Relaxed structures from a DFT study of the reaction P-O + CH3OH → P-OCH3 + H-O of one molecule with one P-O bond in phosphosilicate glass with one P to eight Si (modelled as Si32P4O74)

They can include metastable forms, forms that only their symmetry keeps from distorting, and reference structures, such as a clean host or a free molecule. Many lattices were held, and may come from another functional. Learned potentials proposed many of the starting structures, and made any amorphous part.

A cell of the film with the gas or its products, at a minimum along the reaction's path (1 C, 4 H, 75 O, 4 P and 32 Si atoms), relaxed in r2SCAN+rVV10:
116
Lattice="12.0731 -0.0934 -0.0073 -0.094 11.4388 0.0469 -0.0072 0.0464 11.8446" pbc="T T T"
O 0.42 0.658 0.015
O 3.074 1.029 0.011
Si 4.177 5.916 0.088
O 5.617 1.62 0.205
O 1.389 3.072 0.248
O 9.974 10.999 0.241
Si 7.187 1.346 0.34
Si 8.618 10.139 0.29
O 7.681 4.784 0.364
O 7.366 11.166 0.41
Si 1.648 1.506 0.568
O 10.029 2.694 0.662
Si 1.525 4.602 0.683
P 7.036 6.047 0.684
O 4.102 9.848 0.661
O 3.089 4.984 0.818
O 5.511 5.963 1.042
O 8.674 9.204 1.618
O 7.7 2.072 1.704
O 7.683 6.763 1.933
O 6.127 8.795 1.948
Si 9.21 2.544 2.063
Si 4.737 9.573 2.097
O 1.61 1.255 2.155
O 0.828 4.775 2.152
O 0.799 7.35 2.295
Si 7.582 8.331 2.421
O 4.985 11 2.85
O 9.395 3.915 2.913
O 9.756 1.368 3.025
P 0.599 6.086 2.986
O 3.77 8.65 3.029
Si 1.196 0.315 3.376
O 1.914 10.379 3.44
O 11.203 5.782 3.495
O 11.625 11.227 3.515
O 7.793 8.497 4.019
Si 10.35 0.349 4.105
Si 10.326 4.529 4.076
O 1.573 5.843 4.199
Si 2.883 9.357 4.196
O 9.236 10.594 4.508
Si 5.119 11.128 4.461
O 1.614 1.233 4.634
O 11.385 3.445 4.67
O 4.888 1.235 4.84
O 6.61 10.726 4.894
H 10.859 7.491 4.998
Si 7.934 9.799 5.01
O 2.059 8.316 5.11
O 3.955 10.197 5.114
O 9.383 5.026 5.298
O 3.962 6.615 5.307
Si 2.319 6.734 5.338
O 10.678 1.079 5.519
O 11.432 7.224 5.729
Si 11.267 2.505 5.998
O 5.162 3.327 6.064
Si 1.76 1.381 6.204
P 4.755 1.84 6.279
O 6.102 5.674 6.524
H 11.496 9.165 6.523
O 3.226 1.956 6.569
Si 4.99 6.839 6.551
O 5.815 8.214 6.603
O 8.07 9.376 6.578
O 0.625 2.387 6.734
O 7.694 3.618 6.769
Si 9.134 4.348 6.754
O 1.844 6.118 6.759
C 11.26 8.133 6.813
O 1.506 11.302 6.868
O 10.264 3.222 7.031
Si 6.209 4.152 7.025
H 10.242 8.088 7.22
O 5.512 1.152 7.316
H 11.968 7.82 7.577
Si 6.893 8.908 7.605
O 9.19 5.425 7.946
O 4.089 6.818 7.905
O 3.553 10.535 7.976
Si 2.716 5.977 8.118
P 2.071 10.914 8.276
O 6.16 10.127 8.366
O 3.167 4.458 8.46
O 5.783 4.034 8.572
O 1.352 9.562 8.618
O 7.459 7.924 8.771
Si 4.764 10.438 9.093
O 1.993 0.526 9.234
O 11.466 5.566 9.265
Si 4.426 4.124 9.448
Si 9.866 5.386 9.417
O 1.895 6.569 9.355
O 4.896 0.263 10.015
O 4.331 9.157 10.002
O 9.614 3.97 10.131
Si 0.496 6.435 10.146
Si 0.674 9.392 10.131
O 4.108 2.764 10.194
O 9.279 6.674 10.211
O 11.569 10.391 10.155
O 10.548 1.474 10.265
Si 8.087 7.76 10.258
O -0.017 7.954 10.341
O 4.595 5.337 10.51
O 8.506 9.217 10.825
O 8.036 2 10.939
Si 9.55 2.587 10.942
Si 11.191 0.193 11.032
Si 4.393 1.415 11.016
O 1.921 9.476 11.158
Si 3.451 8.977 11.345
O 7.009 7.166 11.36
O 0.748 5.625 11.51
O 3.544 7.429 11.775

A cell of the film with the gas or its products, at a minimum along the reaction's path (1 C, 4 H, 75 O, 4 P and 32 Si atoms), relaxed in r2SCAN+rVV10:
116
Lattice="12.0731 -0.0934 -0.0073 -0.094 11.4388 0.0469 -0.0072 0.0464 11.8446" pbc="T T T"
O 3.095 1.047 0.057
Si 4.156 5.936 0.107
O 5.642 1.637 0.249
O 1.392 3.072 0.298
Si 8.636 10.164 0.335
O 9.999 11.015 0.275
Si 7.218 1.386 0.388
O 7.655 4.812 0.377
O 7.399 11.207 0.476
Si 1.654 1.501 0.595
O 10.06 2.759 0.665
Si 1.505 4.617 0.672
P 7.019 6.079 0.704
O 4.095 9.855 0.682
O 3.061 5.016 0.851
O 5.491 6.002 1.056
O 8.682 9.211 1.647
O 7.742 2.142 1.735
O 7.665 6.784 1.956
O 6.127 8.828 1.979
Si 9.252 2.64 2.074
O 0.738 4.842 2.104
Si 4.728 9.586 2.122
O 1.583 1.21 2.174
O 0.789 7.411 2.362
Si 7.583 8.352 2.455
O 9.456 4.03 2.902
O 4.945 11.005 2.896
O 9.838 1.502 3.045
P 0.621 6.117 3.006
O 3.747 8.654 3.036
Si 1.134 0.284 3.394
O 1.816 10.323 3.467
O 11.558 11.216 3.527
O 11.291 5.839 3.675
O 7.786 8.509 4.048
Si 10.303 0.401 4.111
Si 10.354 4.571 4.127
O 1.699 5.807 4.12
Si 2.833 9.335 4.197
O 9.051 10.77 4.419
Si 5.069 11.102 4.513
O 1.571 1.205 4.646
O 11.38 3.454 4.715
H 11.431 8.604 4.664
O 4.877 1.217 4.896
Si 7.925 9.813 5.032
O 6.52 10.642 4.983
O 2.045 8.238 5.093
O 3.867 10.194 5.135
O 9.398 5.042 5.349
O 4.067 6.632 5.278
Si 2.436 6.675 5.285
O 10.764 8.711 5.359
O 10.648 1.085 5.545
Si 11.247 2.5 6.032
O 5.144 3.336 6.093
Si 1.736 1.369 6.213
P 4.725 1.851 6.318
H 11.172 6.857 6.255
C 11.136 7.929 6.492
O 3.191 1.977 6.568
O 6.148 5.666 6.55
Si 5.054 6.844 6.564
O 5.859 8.222 6.639
O 8.104 9.424 6.607
O 1.916 6.028 6.677
O 0.605 2.369 6.761
O 7.687 3.582 6.773
Si 9.114 4.338 6.787
H 0.029 8.335 6.908
O 1.513 11.293 6.878
Si 6.212 4.14 7.05
O 10.258 3.228 7.074
H 10.359 8.087 7.245
O 5.462 1.189 7.386
Si 6.928 8.95 7.628
O 4.101 6.8 7.88
O 9.126 5.42 7.977
O 3.557 10.54 8.004
Si 2.734 5.947 8.08
P 2.071 10.911 8.288
O 6.168 10.157 8.385
O 3.181 4.442 8.478
O 5.794 4.045 8.601
O 1.345 9.558 8.615
O 7.485 7.967 8.8
Si 4.773 10.455 9.119
O 1.985 0.519 9.249
O 11.436 5.603 9.217
O 1.868 6.576 9.263
Si 9.842 5.409 9.429
Si 4.436 4.126 9.477
O 4.343 9.168 10.023
O 4.904 0.268 10.059
O 9.627 3.989 10.143
Si 0.493 6.44 10.091
Si 0.67 9.399 10.129
O 4.128 2.771 10.234
O 9.276 6.695 10.239
O 11.558 10.39 10.163
O 10.553 1.485 10.284
Si 8.094 7.795 10.291
O -0.003 7.954 10.341
O 4.575 5.347 10.534
O 8.513 9.249 10.863
Si 11.199 0.2 11.041
O 8.054 2.024 10.971
Si 9.567 2.61 10.957
Si 4.417 1.426 11.061
O 1.919 9.499 11.155
O 0.767 5.601 11.435
O 7.003 7.202 11.382
Si 3.446 8.995 11.355
O 0.438 0.709 11.84
O 3.511 7.441 11.774

A cell of the film after the reaction (1 C, 4 H, 75 O, 4 P and 32 Si atoms), relaxed in r2SCAN+rVV10:
116
Lattice="12.0731 -0.0934 -0.0073 -0.094 11.4388 0.0469 -0.0072 0.0464 11.8446" pbc="T T T"
O 3.456 7.408 0.138
O 3.006 0.942 0.235
O 0.342 0.666 0.347
Si 4.065 5.942 0.402
H 10.628 8.594 0.4
O 5.526 1.628 0.499
Si 7.095 1.377 0.633
Si 8.529 10.184 0.645
O 9.902 11.023 0.589
O 1.396 3.005 0.72
O 7.549 4.816 0.702
O 7.274 11.199 0.701
Si 1.429 4.595 0.823
Si 1.634 1.411 0.902
O 4.137 9.87 0.853
O 9.931 2.714 0.996
P 6.928 6.093 1.015
O 2.938 5.072 1.163
H 0.181 8.654 1.16
C 11.195 8.34 1.286
O 5.397 6.044 1.358
O 11.009 6.9 1.434
O 7.581 2.097 2.005
O 0.32 4.977 1.992
O 8.534 9.287 1.994
H 10.823 8.857 2.167
O 7.589 6.808 2.259
O 6.019 8.815 2.345
Si 4.655 9.647 2.347
O 1.739 0.929 2.43
Si 9.078 2.581 2.378
P 11.896 6.256 2.549
Si 7.481 8.362 2.791
O 0.916 7.248 2.944
O 4.907 11.062 3.122
O 9.203 3.953 3.234
O 3.58 8.767 3.175
O 9.628 1.424 3.351
H 2.081 6.205 3.354
Si 1.146 0.236 3.737
O 10.93 5.879 3.711
O 11.538 11.317 3.733
O 2.581 5.627 3.98
O 1.667 10.242 4.13
Si 10.292 0.417 4.395
Si 10.154 4.595 4.363
O 7.755 8.516 4.378
Si 2.858 9.261 4.544
Si 5.09 11.139 4.737
O 9.214 10.641 4.801
O 1.55 1.316 4.867
O 11.281 3.556 4.911
O 4.859 1.243 5.145
O 6.591 10.761 5.163
Si 2.883 6.448 5.309
Si 7.924 9.848 5.33
O 2.334 7.992 5.372
O 3.982 10.135 5.374
O 4.502 6.584 5.477
O 9.281 5.067 5.647
O 10.67 1.167 5.787
Si 11.248 2.608 6.242
Si 1.735 1.489 6.434
O 5.196 3.364 6.395
P 4.727 1.885 6.568
O 2.264 5.673 6.606
O 3.198 2.058 6.801
Si 5.251 6.796 6.881
O 8.119 9.507 6.911
O 0.62 2.518 6.952
O 6.352 5.63 7.031
O 5.963 8.216 6.962
O 7.717 3.453 7.136
Si 9.072 4.337 7.091
O 1.486 11.415 7.104
O 10.295 3.308 7.332
Si 6.267 4.074 7.432
O 5.435 1.181 7.631
Si 6.969 8.999 7.946
Si 2.799 5.826 8.118
O 4.158 6.719 8.082
O 3.5 10.594 8.233
O 9.012 5.394 8.302
P 2.019 10.997 8.511
O 6.156 10.203 8.639
O 3.191 4.392 8.744
O 1.262 9.654 8.807
O 5.79 3.954 8.966
O 1.736 6.545 9.07
O 7.509 8.023 9.121
Si 4.734 10.48 9.325
O 11.337 5.585 9.407
O 1.933 0.586 9.491
Si 9.771 5.393 9.732
Si 4.399 4.103 9.786
Si 0.523 6.381 10.105
O 4.316 9.167 10.204
O 4.865 0.281 10.276
Si 0.662 9.402 10.33
O 4.007 2.765 10.533
O 9.594 3.983 10.48
O 0.1 7.899 10.471
O 11.514 10.347 10.512
O 10.476 1.462 10.599
O 9.235 6.679 10.565
Si 8.062 7.785 10.617
O 4.513 5.316 10.854
O 7.963 2.028 11.243
O 8.487 9.227 11.208
Si 4.326 1.397 11.291
Si 9.486 2.591 11.269
Si 11.127 0.179 11.36
O 0.967 5.457 11.353
O 1.916 9.527 11.354
Si 3.444 9.007 11.551
O 6.939 7.204 11.679

A cell of the film with the gas or its products, at a minimum along the reaction's path (1 C, 4 H, 75 O, 4 P and 32 Si atoms), relaxed in r2SCAN+rVV10:
116
Lattice="12.0731 -0.0934 -0.0073 -0.094 11.4388 0.0469 -0.0072 0.0464 11.8446" pbc="T T T"
O 0.501 0.745 0.13
O 3.15 1.165 0.111
Si 4.169 6.083 0.151
O 5.694 1.77 0.29
O 1.433 3.176 0.342
Si 7.265 1.508 0.447
Si 8.676 10.288 0.411
O 10.037 11.142 0.359
O 7.602 4.919 0.505
O 7.435 11.33 0.53
Si 1.718 1.617 0.673
Si 1.538 4.721 0.728
O 4.141 9.974 0.745
O 10.118 2.844 0.798
P 7.018 6.224 0.784
O 3.092 5.136 0.886
O 5.487 6.223 1.115
O 8.711 9.359 1.739
O 7.772 2.251 1.813
H 5.339 3.915 2.003
O 7.705 6.93 2.01
O 6.16 8.966 2.074
Si 9.288 2.701 2.189
O 0.795 4.911 2.178
Si 4.75 9.709 2.196
O 1.7 1.368 2.262
O 0.834 7.477 2.369
Si 7.615 8.484 2.534
O 9.462 4.089 3.034
O 4.969 11.123 2.989
C 5.348 3.842 3.093
P 0.66 6.207 3.054
O 3.757 8.769 3.082
O 9.801 1.537 3.169
H 7.216 4.429 3.183
H 5.431 2.786 3.36
Si 1.249 0.469 3.502
H 4.41 4.241 3.487
O 11.767 -0.037 3.57
O 1.942 10.52 3.622
O 6.401 4.619 3.667
O 11.321 5.924 3.711
O 7.831 8.625 4.129
Si 10.393 0.488 4.225
Si 10.398 4.675 4.223
O 1.721 5.922 4.19
Si 2.904 9.441 4.294
O 9.267 10.738 4.586
Si 5.139 11.192 4.604
O 1.655 1.419 4.744
O 11.42 3.552 4.804
O 4.868 1.27 5.042
O 6.648 10.838 5.006
Si 7.989 9.924 5.115
O 2.081 8.356 5.164
O 4.013 10.201 5.236
O 4.091 6.74 5.337
Si 2.459 6.793 5.353
O 9.472 5.179 5.453
O 10.708 1.192 5.655
Si 11.293 2.617 6.137
O 5.18 3.412 6.189
Si 1.786 1.513 6.322
P 4.766 1.937 6.453
O 6.171 5.779 6.631
Si 5.084 6.958 6.616
O 3.24 2.078 6.74
O 1.94 6.152 6.75
O 5.912 8.326 6.69
O 8.146 9.524 6.684
O 7.731 3.697 6.829
O 0.647 2.499 6.877
Si 9.153 4.455 6.875
O 1.545 11.411 6.926
Si 6.254 4.251 7.104
O 10.293 3.341 7.167
O 5.527 1.282 7.508
Si 6.964 9.046 7.7
O 4.126 6.948 7.933
O 9.149 5.511 8.088
Si 2.773 6.078 8.144
O 3.578 10.651 8.069
P 2.088 11.02 8.343
O 6.197 10.258 8.439
O 3.24 4.578 8.533
O 5.851 4.158 8.666
O 1.351 9.672 8.665
O 7.529 8.08 8.878
Si 4.806 10.575 9.173
O 1.996 0.631 9.301
O 11.479 5.737 9.276
O 1.914 6.687 9.345
Si 4.492 4.258 9.536
Si 9.894 5.528 9.524
O 4.941 0.389 10.112
O 4.386 9.293 10.087
Si 0.535 6.559 10.165
Si 0.705 9.523 10.195
O 11.595 10.515 10.25
O 4.167 2.903 10.291
O 9.714 4.13 10.293
O 9.327 6.817 10.329
O 10.643 1.623 10.399
Si 8.143 7.912 10.366
O 0.049 8.075 10.428
O 4.63 5.48 10.596
O 8.561 9.364 10.947
Si 11.26 0.316 11.146
Si 4.463 1.554 11.108
O 8.132 2.154 11.058
Si 9.647 2.733 11.074
O 1.962 9.66 11.205
O 7.045 7.315 11.439
Si 3.478 9.131 11.413
O 0.779 5.703 11.505
O 3.492 7.571 11.807

A cell of the film after the reaction (1 C, 4 H, 75 O, 4 P and 32 Si atoms), relaxed in r2SCAN+rVV10:
116
Lattice="12.0731 -0.0934 -0.0073 -0.094 11.4388 0.0469 -0.0072 0.0464 11.8446" pbc="T T T"
O 3.507 7.48 0.04
O 3.134 1.159 0.119
O 0.478 0.706 0.183
Si 4.176 6.049 0.282
O 5.7 1.682 0.353
O 1.376 3.144 0.39
Si 8.671 10.183 0.43
O 10.034 11.049 0.41
Si 7.281 1.434 0.496
O 7.461 11.262 0.614
Si 1.702 1.586 0.7
O 7.388 4.964 0.67
O 10.1 2.881 0.767
Si 1.502 4.691 0.768
O 4.064 9.956 0.789
O 3.061 5.071 0.922
O 5.336 6.206 1.425
O 8.692 9.172 1.706
O 7.798 2.229 1.832
P 6.75 5.639 1.812
H 5.263 3.445 2.042
O 6.136 8.96 2.036
Si 9.305 2.749 2.176
O 0.785 4.91 2.229
Si 4.731 9.7 2.215
O 1.743 1.333 2.29
O 7.582 6.824 2.383
O 0.89 7.476 2.414
Si 7.55 8.444 2.579
O 9.521 4.144 2.996
O 4.928 11.138 2.975
O 9.889 1.617 3.149
C 5.452 3.786 3.063
O 6.501 4.792 3.095
P 0.692 6.212 3.103
O 3.793 8.758 3.159
Si 1.267 0.441 3.526
H 4.55 4.217 3.504
O 11.78 -0.046 3.557
H 5.813 2.953 3.654
O 1.935 10.48 3.668
O 11.359 5.957 3.779
Si 10.418 0.527 4.188
Si 10.419 4.69 4.226
O 1.765 5.92 4.233
O 7.734 8.747 4.154
Si 2.93 9.442 4.356
O 9.237 10.818 4.483
Si 5.103 11.279 4.584
O 1.664 1.389 4.774
O 11.436 3.565 4.816
O 4.8 1.365 5.001
O 6.634 11.022 4.961
Si 7.947 10.075 5.07
O 2.143 8.348 5.25
O 4.022 10.27 5.264
O 9.457 5.157 5.444
O 4.143 6.718 5.381
Si 2.508 6.776 5.406
O 10.729 1.19 5.638
Si 11.299 2.614 6.136
O 5.173 3.443 6.267
Si 1.783 1.499 6.354
P 4.745 1.956 6.457
O 8.117 9.728 6.638
O 6.194 5.777 6.7
Si 5.126 6.977 6.665
O 5.967 8.338 6.676
O 3.227 2.095 6.778
O 7.727 3.686 6.846
O 2.007 6.114 6.8
O 0.643 2.491 6.894
Si 9.155 4.441 6.873
O 1.548 11.403 6.968
O 10.286 3.321 7.163
Si 6.271 4.253 7.192
O 5.529 1.236 7.45
Si 7.018 9.108 7.66
O 4.159 6.991 7.979
O 9.166 5.505 8.074
O 3.572 10.618 8.106
Si 2.825 6.089 8.209
P 2.085 10.994 8.383
O 6.182 10.205 8.498
O 3.329 4.613 8.64
O 7.774 8.152 8.706
O 1.341 9.647 8.691
O 5.916 4.163 8.762
Si 4.789 10.518 9.221
O 1.998 0.599 9.349
O 11.481 5.655 9.309
O 1.915 6.669 9.387
Si 9.882 5.496 9.527
Si 4.563 4.261 9.651
O 4.942 0.351 10.139
O 4.339 9.253 10.134
O 9.64 4.075 10.25
Si 0.521 6.517 10.187
Si 0.679 9.473 10.211
O 4.23 2.874 10.342
O 9.319 6.778 10.333
Si 8.134 7.898 10.269
O 11.586 10.479 10.278
O 10.618 1.558 10.436
O 0.006 8.028 10.412
O 4.721 5.426 10.767
O 8.538 9.332 10.929
Si 4.475 1.508 11.147
O 8.11 2.087 11.082
Si 9.619 2.691 11.061
O 6.875 7.29 11.078
Si 11.24 0.258 11.196
O 1.918 9.575 11.243
H 7.023 6.355 11.348
O 0.762 5.685 11.544
Si 3.442 9.078 11.462

A cell of the film with the gas or its products, at a minimum along the reaction's path (1 C, 4 H, 75 O, 4 P and 32 Si atoms), relaxed in r2SCAN+rVV10:
116
Lattice="12.1253 0.0608 -0.2685 0.059 11.2453 0.1404 -0.2671 0.1407 11.6367" pbc="T T T"
O 11.243 3.485 0.14
O 2.551 4.024 0.071
Si 11.15 7.306 0.097
O 3.215 10.444 0.144
Si 9.216 9.685 0.345
Si 6.606 8.016 0.351
O 5.202 8.811 0.37
O 7.249 2.133 0.548
O 5.559 0.133 0.674
Si 3.628 3.121 0.85
O 7.798 9.026 0.758
Si 4.567 10.163 0.965
O 1.088 0.124 1.358
O 6.44 6.788 1.378
O 2.901 1.963 1.702
O 11.269 7.237 1.703
O 9.855 10.322 1.668
O 4.442 4.057 1.878
Si 7.755 2.392 2.078
O 8.611 3.762 2.272
Si 1.721 1.151 2.445
O 1.964 6.302 2.519
O 4.261 9.967 2.529
O 8.679 1.195 2.623
O 0.563 2.099 3.017
O 6.402 2.618 2.975
Si 6.098 6.782 2.963
Si 9.33 10.957 3.061
Si 5.374 3.854 3.171
O 9.935 5.801 3.156
P 10.793 7.082 3.165
O 6.129 5.255 3.447
O 4.694 7.512 3.373
Si 9.417 4.306 3.568
O 2.371 0.399 3.7
O 7.29 7.593 3.687
O 8.075 10.167 3.674
O 10.702 3.386 3.82
P 1.372 5.932 3.784
O 10.158 8.237 3.766
Si 4.442 9.056 3.851
O 1.041 4.441 3.982
O 10.587 10.98 4.067
Si 0.147 3.085 4.2
O 0.037 6.698 4.166
O 4.458 3.576 4.475
Si 7.324 9.012 4.472
O 5.776 9.493 4.668
O 3.142 9.317 4.79
O 8.459 4.301 4.858
O 2.275 6.329 5.032
Si 2.351 10.704 5.138
O 0.805 10.416 5.513
Si 11.334 10.701 5.462
O 0.516 2.524 5.668
O 11.023 5.217 5.903
O 8.017 8.75 5.889
Si 4.74 3.874 6.035
H 10.374 7.136 6.011
O 3.046 0.235 6.2
O 10.966 0.789 6.195
H 11.818 4.761 6.236
O 6.28 4.211 6.325
Si 7.855 4.617 6.32
O 10.795 9.488 6.382
O 3.936 5.241 6.494
P 2.472 5.763 6.502
C 11.068 6.482 6.539
Si 11.916 1.968 6.714
O 8.086 6.173 6.681
H -0.067 6.884 6.743
O 4.122 2.636 6.834
O 1.462 4.797 6.914
Si 7.997 7.725 7.122
Si 3.932 1.083 7.235
O 5.391 0.433 7.408
O 2.536 7.061 7.36
O 11.05 3.036 7.548
O 8.497 3.675 7.466
H 10.791 6.395 7.596
O 6.592 7.896 7.869
Si 10.462 9.233 7.942
O 0.864 1.295 8.007
O 9.198 8.226 8.091
Si 9.697 3.185 8.406
O 7.766 11.179 8.479
O 3.279 1.067 8.723
O 11.714 8.545 8.688
O 10.264 10.632 8.719
Si 6.219 11.287 8.907
Si 2.869 7.217 8.978
O 4.409 7.527 9.115
Si 9.018 0.244 9.227
Si 1.886 1.752 9.164
O 9.354 1.817 9.181
O 1.987 3.352 9.229
Si 5.826 8.252 9.217
O 5.675 9.852 9.422
O 9.942 4.343 9.53
O 2.059 8.443 9.609
O 2.497 5.847 9.704
O 6.033 1.163 9.935
Si 0.584 8.694 10.198
Si 1.727 4.556 10.255
O 0.135 4.926 10.31
O 6.61 7.624 10.489
O 1.441 1.281 10.634
P 10.894 4.635 10.733
O 0.502 10.149 10.876
O 8.787 10.993 10.88
O 10.318 6.025 11.191
O 4.418 2.598 11.443
O 0.211 7.627 11.363
O 9.883 8.647 11.355
Si 5.693 1.587 11.459
Si 1.456 11.181 11.663

A cell of the film after the reaction (1 C, 4 H, 75 O, 4 P and 32 Si atoms), relaxed in r2SCAN+rVV10:
116
Lattice="12.1253 0.0608 -0.2685 0.059 11.2453 0.1404 -0.2671 0.1407 11.6367" pbc="T T T"
O 4.588 2.388 -0.059
O 10.97 3.44 -0.063
Si 5.837 1.347 -0.032
Si 10.936 7.358 0.148
O 3.152 10.468 0.138
O 2.45 3.954 0.199
Si 9.142 9.782 0.308
O 5.121 8.775 0.436
Si 6.57 8.049 0.483
O 7.14 2.028 0.671
O 7.692 9.184 0.711
O 5.436 0.079 0.882
Si 3.532 3.063 0.974
Si 4.437 10.106 1.038
O 1.011 0.081 1.367
O 0.263 5.378 1.583
O 6.539 6.934 1.631
O 10.671 7.491 1.749
O 9.775 10.333 1.683
O 2.77 1.937 1.829
O 4.333 4.012 2.002
Si 7.633 2.293 2.201
O 8.546 3.629 2.333
Si 1.574 1.089 2.497
O 4.026 9.867 2.57
O 8.533 1.094 2.783
P 0.877 5.601 2.886
O 2.183 6.388 2.868
O 0.336 1.971 3.035
O 6.292 2.589 3.102
Si 9.283 10.882 3.124
O 9.579 5.834 3.183
Si 6.087 6.786 3.167
P 10.553 7.042 3.224
Si 5.275 3.843 3.292
O 6.084 5.222 3.501
O 4.672 7.523 3.493
Si 9.293 4.283 3.596
O 11.989 6.471 3.583
O 2.228 0.365 3.76
O 1.129 4.332 3.77
H 2.57 6.496 3.814
O 8.121 9.998 3.784
O 10.721 3.62 3.914
Si 4.366 9.067 3.932
O 7.212 7.505 4.066
O 10.58 10.911 4.081
Si 0.125 3.089 4.16
O 10.174 8.085 4.156
O 4.363 3.649 4.618
O 5.723 9.597 4.65
Si 7.245 9.01 4.666
O 8.393 4.16 4.93
O 3.122 9.355 4.928
O 2.797 6.563 5.24
Si 2.288 10.715 5.229
Si 11.293 10.695 5.507
O 0.537 2.58 5.641
O 0.763 10.386 5.63
H 11.289 5.509 6.105
O 10.931 0.838 6.157
Si 4.684 3.857 6.186
O 7.777 8.848 6.174
O 2.959 0.323 6.25
Si 7.768 4.646 6.342
O 6.153 4.496 6.374
H 0.063 6.99 6.418
O 10.746 9.5 6.44
P 2.538 5.951 6.542
O 8.264 6.172 6.548
Si 11.818 2.082 6.647
O 1.172 5.216 6.719
O 4.507 2.44 6.894
O 3.593 4.865 6.909
C -0.045 6.003 6.874
O 10.85 3.235 7.232
Si 8.027 7.63 7.204
Si 3.912 1.01 7.341
O 8.301 3.697 7.543
O 2.552 7.04 7.648
H 11.859 6.149 7.67
O 5.219 11.3 7.804
Si 10.45 9.205 7.994
O 0.65 1.498 8.095
O 6.702 7.46 8.103
O 9.282 8.09 8.107
Si 9.652 3.296 8.322
O 7.657 0.263 8.365
O 3.125 1.222 8.734
O 11.731 8.56 8.735
O 10.144 10.599 8.736
Si 6.234 11.184 9.044
O 9.539 1.9 9.122
Si 9.022 0.372 9.227
Si 1.744 1.892 9.206
Si 2.901 7.239 9.236
O 1.844 3.497 9.285
O 9.983 4.527 9.337
O 4.424 7.654 9.282
Si 5.963 8.059 9.383
O 6.158 9.655 9.547
O 2.021 8.415 9.865
O 2.571 5.874 9.999
O 5.854 0.99 10.097
Si 0.507 8.722 10.317
Si 1.659 4.624 10.423
O 0.089 5.069 10.435
O 1.378 1.364 10.683
P 10.778 4.725 10.684
O 6.57 7.411 10.731
O 0.431 10.237 10.844
O 8.775 11.152 10.892
O 10.149 6.09 11.158
O 9.739 8.728 11.25
O 0.039 7.756 11.535
Si 1.395 11.229 11.661

A cell of the film with the gas or its products, at a minimum along the reaction's path (1 C, 4 H, 75 O, 4 P and 32 Si atoms), relaxed in r2SCAN+rVV10:
116
Lattice="12.0731 -0.0934 -0.0073 -0.094 11.4388 0.0469 -0.0072 0.0464 11.8446" pbc="T T T"
O 0.304 0.731 0.022
O 3.381 7.382 0.079
O 2.972 1.003 0.195
O 5.529 1.633 0.328
Si 4.02 5.931 0.295
O 9.866 11.042 0.317
Si 7.106 1.357 0.418
O 1.343 3.079 0.427
Si 8.526 10.155 0.389
O 7.526 4.803 0.457
O 7.267 11.176 0.503
O 9.964 2.76 0.625
Si 1.527 1.493 0.691
P 6.911 6.08 0.782
O 3.997 9.828 0.802
Si 1.42 4.606 0.874
O 2.963 5.032 1.113
O 5.394 6.028 1.18
O 8.59 9.225 1.716
O 7.694 2.09 1.752
O 7.585 6.797 2.011
Si 9.219 2.57 2.058
O 6.052 8.876 2.13
O 1.389 1.176 2.258
O 0.616 4.763 2.293
Si 4.62 9.581 2.251
O 0.739 7.329 2.462
Si 7.511 8.353 2.542
O 9.856 1.382 2.948
O 9.406 3.942 2.919
O 4.739 11.021 3.021
P 0.494 6.073 3.152
O 3.68 8.601 3.162
Si 1.029 0.203 3.469
O 1.759 10.273 3.469
O 11.475 11.069 3.635
O 11.127 5.84 3.758
H 7.412 1.26 4.002
Si 10.215 0.327 4.112
O 7.772 8.445 4.133
Si 10.228 4.534 4.173
O 1.506 5.762 4.325
Si 2.707 9.278 4.28
O 8.972 10.687 4.471
Si 4.899 11.046 4.641
O 1.472 1.11 4.731
H 8.482 2.474 4.721
C 7.541 1.932 4.848
H 6.734 2.667 4.812
O 11.274 3.451 4.785
O 6.341 10.46 4.962
O 4.772 1.13 5.145
Si 7.799 9.781 5.097
O 1.883 8.22 5.182
O 3.694 10.149 5.259
O 9.21 4.96 5.369
O 3.888 6.607 5.435
Si 2.255 6.67 5.45
O 10.544 1.057 5.524
O 7.553 1.14 6.019
Si 11.115 2.458 6.066
Si 1.603 1.314 6.298
O 5.064 3.267 6.313
P 4.567 1.803 6.542
O 3.025 1.994 6.664
O 5.977 5.652 6.688
Si 4.894 6.843 6.698
O 5.725 8.206 6.736
O 7.981 9.405 6.675
H 7.685 1.712 6.787
O 0.452 2.304 6.823
Si 9.031 4.36 6.868
O 1.745 6.083 6.872
O 1.406 11.245 6.98
O 10.096 3.161 7.099
O 7.581 3.675 7.087
Si 6.064 4.161 7.265
O 5.184 1.168 7.697
Si 6.809 8.936 7.708
O 9.222 5.507 7.973
O 3.969 6.812 8.033
O 3.429 10.449 8.124
Si 2.597 5.974 8.252
P 1.947 10.848 8.391
O 6.051 10.138 8.48
O 3.026 4.454 8.618
O 1.199 9.504 8.713
O 5.634 4.075 8.805
O 7.374 7.945 8.87
Si 4.656 10.412 9.232
O 1.872 0.46 9.351
O 11.382 5.545 9.446
Si 9.775 5.407 9.494
O 1.778 6.597 9.471
Si 4.25 4.104 9.645
O 9.435 3.955 10.095
O 4.26 9.115 10.146
O 4.764 0.201 10.204
Si 0.558 9.376 10.245
O 10.409 1.454 10.266
O 3.949 2.712 10.334
Si 0.408 6.437 10.306
O 9.158 6.665 10.307
O 11.449 10.37 10.258
Si 7.984 7.772 10.359
O 11.949 7.851 10.514
O 4.373 5.293 10.731
Si 9.427 2.586 10.934
O 8.421 9.22 10.931
O 7.917 1.992 10.984
Si 11.074 0.208 11.08
Si 4.279 1.383 11.174
O 1.826 9.499 11.247
O 6.885 7.188 11.447
Si 3.345 8.974 11.473
O 0.703 5.621 11.654
